## W4Pt4AgAu3 (#107)
EAM (force field) results
remark: doubtful: it relaxed to a cell whose proportions differ from the given one's by over 8%
shear modulus (VRH average): 27.96 GPa
Young's modulus (Voigt–Reuss–Hill average): 79.13 GPa
frequency of the highest optical mode at Γ in the computed cell: 169.9 cm^-1
mixing enthalpy with respect to P4/nmm WPtAg and P4/nmm WPtAu: -3.504 meV/atom
ν_VRH: 0.415
polycrystalline longitudinal sound velocity: 3.209 km s⁻¹

## Fe3Ge2(10-11) (#166), 12.5 Å film
r²SCAN results
remark: doubtful
workfunction: 4.65 eV

## BaSrCa2Sb2O (I4mm), (100) surface, 9.6 Å film
HSE06 results
electron affinity χ: 2.06 eV

## MgCd2Zn3Se6 (#156), neutral vacant Cd site (Va_Cd) (site 2 of 2), 36-atom cell
rMS-RPBEl results
remark: doubtful: the moment doesn't fit the electron count, so bands are partly filled on this k-mesh
theoretical largest gap near EF: 1.150 eV
theoretical gap between the highest occupied and lowest unoccupied levels: 0.000 eV

## Pt5InBi (#123), substitutional Sn on the Bi site (Sn_Bi), 1 in 4
PBEsol results
near-Fermi-level density of states (DOS, window half-width ≈ 0.4 eV): 0.392 states/eV per atom

## Ba3Zn4Ga2 (C2/m), neutral Zn vacancy (next to 2 Ga and 1 Zn), 27-atom cell, from the pure elements
PBEsol results
formation enthalpy: 0.78 eV

## ScWO4 (#65)
PBEsol results
near-Fermi-level density of states (DOS, window half-width ≈ 0.2 eV): 0.342 states/eV per atom
shear modulus (VRH average): 88.27 GPa
Young's modulus (Voigt–Reuss–Hill average): 232.8 GPa
ν_VRH: 0.319
polycrystalline longitudinal sound velocity: 6.858 km s⁻¹
aggregate shear-wave velocity VS: 3.539 km s⁻¹

## Y4Bi3 (#220), neutral Bi self-interstitial (Bi_i), 28-atom cell, Y-rich
LAK results
remark: doubtful: it includes the strain energy of another functional's geometry
formation enthalpy: 5.91 eV

## NH4At (#215), substitutional P on the N site (P_N), 1 in 8
DD-RSH-CAM results
theoretical largest gap near EF: 4.488 eV
theoretical gap between the highest occupied and lowest unoccupied levels: 4.488 eV

## KLiMgO2 (#12), neutral vacant O site (Va_O) (5-fold site), 30-atom cell, from the pure elements
PBEsol results
formation enthalpy: 6.27 eV

## TlTaF6 (#166)
MS1 results
reciprocal of the direction-averaged inverse hole effective mass: 1.390 mₑ

## HfVS2Se2, neutral vacant Hf site (Va_Hf) in a sheet, 36-atom cell
PBEsol results
workfunction: 5.65 eV